## gas-phase dissociative ionization e⁻ + MoCpMe(CO) → MoCp(CO)⁺ + CH3 + 2 e⁻
CCSD(T)//ωB97X-D3(BJ) results
remark: not checked against measurements; some of this molecule's thresholds have a large triples correction; a ground state's spin is unsure
thermochemical threshold energy at 0 K: 8.90 eV

## the gas-phase dissociative ionization e⁻ + MoF5(hmds) → MoF5⁺ + hmds + 2 e⁻, hmds: bis(trimethylsilyl)amido
r2SCAN-D4//ωB97X-D3(BJ) results
remark: not checked against measurements
thermochemical threshold energy at 0 K: 12.35 eV

## gas-phase dissociative ionization e⁻ + Cu(nacnac)(OH2) → Cu(nacnac) + H2O⁺ + 2 e⁻, nacnac: N,N'-dimethyl-2,4-pentanediiminato
PBE0-D3(BJ)//ωB97X-D3(BJ) results
remark: not checked against measurements
thermochemical threshold energy at 0 K: 12.70 eV

## the gas-phase dissociative electron attachment e⁻ + Ru(MeCp)(NH2) → Ru(NH2) + MeCp⁻
CCSD(T)//ωB97X-D3(BJ) results
remark: not checked against measurements; some of this molecule's thresholds have a large triples correction
thermochemical threshold energy at 0 K: 3.26 eV

## gas-phase dissociative electron attachment e⁻ + AlMe2(dmae) → AlMe2⁻ + dmae, dmae: 2-dimethylaminoethoxo
CCSD(T)//ωB97X-D3(BJ) results
remark: not checked against measurements
thermochemical threshold energy at 0 K: 5.06 eV

## gas-phase electron-impact dissociative ionization WHCl₅ + e⁻ → H⁺ + WCl₅ + 2e⁻
CCSD(T)//ωB97X-D3(BJ) results
remark: not checked against measurements
thermochemical threshold energy at 0 K: 14.96 eV

## gas-phase dissociative ionization e⁻ + NbF5(PMe3) → NbF5 + PMe3⁺ + 2 e⁻
r2SCAN-D4//ωB97X-D3(BJ) results
remark: not checked against measurements
thermochemical threshold energy at 0 K: 8.66 eV

## gas-phase dissociative ionization e⁻ + GaMe2Ph → GaMe2 + Ph⁺ + 2 e⁻
CCSD(T)//ωB97X-D3(BJ) results
remark: not checked against measurements
thermochemical threshold energy at 0 K: 12.08 eV

## gas-phase ion-pair formation e⁻ + SnMe3(GeH3) → SnMe3⁺ + GeH3⁻ + e⁻
CCSD(T)//ωB97X-D3(BJ) results
remark: not checked against measurements
thermochemical threshold energy at 0 K: 7.58 eV

## the gas-phase dissociative electron attachment e⁻ + NbF5(py) → NbF4(py)⁻ + F, py: pyridine
PBE0-D3(BJ)//ωB97X-D3(BJ) results
remark: not checked against measurements
thermochemical threshold energy at 0 K: 3.95 eV

## gas-phase dissociative electron attachment e⁻ + Sc(tBu)Cl2 → Sc(tBu)Cl + Cl⁻
ωB97M-V//ωB97X-D3(BJ) results
remark: not checked against measurements
thermochemical threshold energy at 0 K: 1.78 eV

## the gas-phase ion-pair formation e⁻ + Cu(hfac)2 → Cu(hfac)⁺ + hfac⁻ + e⁻, hfac: hexafluoroacetylacetonato
PBE0-D3(BJ)//ωB97X-D3(BJ) results
remark: not checked against measurements
thermochemical threshold energy at 0 K: 7.98 eV

## the gas-phase dissociative ionization e⁻ + CrCp(NH2) → Cr(NH2) + Cp⁺ + 2 e⁻
r2SCAN-D4//ωB97X-D3(BJ) results
remark: not checked against measurements
thermochemical threshold energy at 0 K: 11.57 eV

## gas-phase dissociative electron attachment e⁻ + NbCl5(thf) → NbCl4(thf)⁻ + Cl, thf: tetrahydrofuran
r2SCAN-D4//ωB97X-D3(BJ) results
remark: not checked against measurements
thermochemical threshold energy at 0 K: 1.17 eV

## gas-phase dissociative electron attachment e⁻ + Y(NMe2)2(OH) → Y(NMe2)(OH)⁻ + NMe2
B2GP-PLYP-D3(BJ)//ωB97X-D3(BJ) results
remark: not checked against measurements
thermochemical threshold energy at 0 K: 2.78 eV

## gas-phase dissociative electron attachment e⁻ + CrO2(OH)(OtBu) → CrO2(OH) + OtBu⁻
r2SCAN-D4//ωB97X-D3(BJ) results
remark: not checked against measurements; the double hybrid and the other functionals disagree
thermochemical threshold energy at 0 K: 1.79 eV

## gas-phase dissociative ionization e⁻ + NbF5(SMe2) → NbF5 + Me2S⁺ + 2 e⁻
ωB97M-V//ωB97X-D3(BJ) results
remark: not checked against measurements
thermochemical threshold energy at 0 K: 9.46 eV

## gas-phase dissociative ionization e⁻ + ZnMe2(NCMe) → ZnMe2 + MeCN⁺ + 2 e⁻, NCMe: acetonitrile
CCSD(T)//ωB97X-D3(BJ) results
remark: not checked against measurements
thermochemical threshold energy at 0 K: 12.35 eV

## gas-phase dissociative electron attachment e⁻ + MnCp(CO)(CNMe) → Mn(CO)(CNMe) + Cp⁻, CNMe: methyl isocyanide
B2GP-PLYP-D3(BJ)//ωB97X-D3(BJ) results
remark: not checked against measurements; a ground state's spin is unsure; spin-contaminated
thermochemical threshold energy at 0 K: 1.70 eV

## the gas-phase dissociative ionization e⁻ + SiBr(NMe2) → SiBr + NMe2⁺ (rearranged) + 2 e⁻
ωB97M-V//ωB97X-D3(BJ) results
remark: not checked against measurements
thermochemical threshold energy at 0 K: 9.79 eV

## gas-phase dissociative electron attachment e⁻ + RuH(iPr-amd)(CO)2 → RuH(CO)2⁻ + iPr-amd, iPr-amd: N,N'-diisopropylacetamidinato
B2GP-PLYP-D3(BJ)//ωB97X-D3(BJ) results
remark: not checked against measurements
thermochemical threshold energy at 0 K: 2.50 eV

## gas-phase dissociative electron attachment e⁻ + W(OMe)3 → W(OMe)2 + OCH3⁻
CCSD(T)//ωB97X-D3(BJ) results
remark: not checked against measurements; a ground state's spin is unsure
thermochemical threshold energy at 0 K: 2.10 eV

## gas-phase ion-pair formation e⁻ + Hf(NMe2)3(SMe) → Hf(NMe2)3⁺ + SMe⁻ + e⁻
r2SCAN-D4//ωB97X-D3(BJ) results
remark: not checked against measurements
thermochemical threshold energy at 0 K: 7.52 eV

## gas-phase dissociative ionization e⁻ + NiH(dmamp) → NiH⁺ + dmamp + 2 e⁻, dmamp: 1-dimethylamino-2-methyl-2-propoxo
B2GP-PLYP-D3(BJ)//ωB97X-D3(BJ) results
remark: not checked against measurements
thermochemical threshold energy at 0 K: 12.37 eV

## gas-phase ion-pair formation e⁻ + SiMe2Ph → SiMe2⁺ + Ph⁻ + e⁻
CCSD(T)//ωB97X-D3(BJ) results
remark: not checked against measurements
thermochemical threshold energy at 0 K: 9.92 eV

## gas-phase dissociative ionization e⁻ + Fe(CO)3(py) → Fe(CO)2(py)⁺ + CO + 2 e⁻, py: pyridine
PBE0-D3(BJ)//ωB97X-D3(BJ) results
remark: not checked against measurements
thermochemical threshold energy at 0 K: 7.26 eV

## gas-phase dissociative ionization e⁻ + AsMe2(NEt2) → AsMe2⁺ + NEt2 + 2 e⁻
CCSD(T)//ωB97X-D3(BJ) results
remark: not checked against measurements
thermochemical threshold energy at 0 K: 10.32 eV

## the gas-phase dissociative ionization e⁻ + Cu(thd)2 → Cu(thd) + thd⁺ (rearranged) + 2 e⁻, thd: 2,2,6,6-tetramethyl-3,5-heptanedionato
PBE0-D3(BJ)//ωB97X-D3(BJ) results
remark: not checked against measurements
thermochemical threshold energy at 0 K: 9.48 eV

## gas-phase dissociative ionization e⁻ + CrCp(OH) → Cr(OH) + Cp⁺ + 2 e⁻
B2GP-PLYP-D3(BJ)//ωB97X-D3(BJ) results
remark: not checked against measurements
thermochemical threshold energy at 0 K: 11.57 eV

## gas-phase DEA pathway from ScCl₂(NiPr₂) to the fragment anion NiPr₂⁻ and its neutral counterpart ScCl₂
B2GP-PLYP-D3(BJ)//ωB97X-D3(BJ) results
remark: not checked against measurements
thermochemical threshold energy at 0 K: 3.54 eV

## Cr(CO)₅⁺ + PF₃⁻ channel in the electron-impact ion-pair dissociation of gas-phase Cr(CO)₅(PF₃)
r2SCAN-D4//ωB97X-D3(BJ) results
remark: not checked against measurements; the double hybrid and the other functionals disagree; a ground state's spin is unsure
thermochemical threshold energy at 0 K: 10.34 eV

## gas-phase dissociative electron attachment e⁻ + Sn(OH)(Me-amd) → Sn(Me-amd)⁻ (rearranged) + OH, Me-amd: N,N'-dimethylacetamidinato
CCSD(T)//ωB97X-D3(BJ) results
remark: not checked against measurements; a ground state's spin is unsure
thermochemical threshold energy at 0 K: 3.86 eV